DFT results

When a surface Cu atom (bonded to 7 Cu, and to Cl of the adsorbate; 0.1 Å above the adsorbate-free surface's top heavy atom; one of 4 alike) beside the adsorbed product of the step MoCl5 → MoCl4* + Cl* on bare Cu(110) (coverage 0.93 per nm²) is calculated with PBEsol ΔSCF on r2SCAN+rVV10 geometries (remark: its lab check passed, but had no case like this; the product may have lower forms), the Cu 2p3/2 BE (vs. E_F, one-point calibration to experiment) is 932.43 eV and the E_B(Cu 2p3/2) − E_B(substrate Cu 2p3/2) is -0.38 eV. We ran r2SCAN ΔSCF on r2SCAN+rVV10 geometries on a surface Cu atom (bonded to O and H, and to C of the adsorbate; 0.7 Å below the adsorbate-free surface's top heavy atom) beside reacted SiH2(NHtBu)2 (split into C8H21N2Si (on Cu and O) and OH (with O from the slab, with no bond to the surface)) on clean Cu2O(111) (coverage 0.81 per nm²) (remark: its lab check passed, but had no case like this; another termination may be more stable; the surface is metastable, as it has a lower form; includes a rearrangement of the slab; its calibration, in a metal, may not carry over; other products may be lower; less sure for a transition metal in a compound) and found that its Cu 2p3/2 BE (vs. E_vac of the adsorbate-free surface, one-point calibration to experiment) is 937.63 eV.